## a free-standing (001) film of 5 cation layers cut from rutile (P42/mnm) TiO2, bare
LDA on r2SCAN+rVV10 geometries results
remark: not checked against measurements; these methods wrongly put other TiO2 phases below rutile
energy relative to bulk rutile (P42/mnm): 1037.2 meV per cation